1. monoclinic hafnium(IV) oxide, Zr incorporated on the Hf sublattice complexed with the H interstitial, charge 0, spin 1/2, about C1 symmetry, nucleus: Hf with 7 O at 2.04 to 2.26 Å, 5.67 Å from the atom with the most spin: r2SCAN on HSE06 geometries (remark: hardly checked against measurements for such a metal; this charge is never the stable one; the isotropic part lacks core polarization) isotropic hyperfine coupling constant of ¹⁷⁷Hf 8.88 MHz, ¹⁷⁷Hf anisotropic hyperfine parameter b (A∥ = a + 2b) -0.23 MHz
2. HfZrO4 [Pc], N on O's site next to Sr on Hf's site, polar orthorhombic phase, Hf and Zr in alternate (001) planes, charge 0, spin 1/2, on the O site with 2 Hf and 1 Zr at a mean 2.11 Å, about C1 symmetry, nucleus: Hf with 7 O at 1.99 to 2.64 Å and 1 N at 2.17 Å, 2.17 Å from the atom with the most spin: HSE06 hybrid DFT (remark: the isotropic part lacks core polarization) isotropic hyperfine coupling constant of ¹⁷⁷Hf -15.2 MHz, ¹⁷⁷Hf anisotropic hyperfine parameter b (A∥ = a + 2b) 0.89 MHz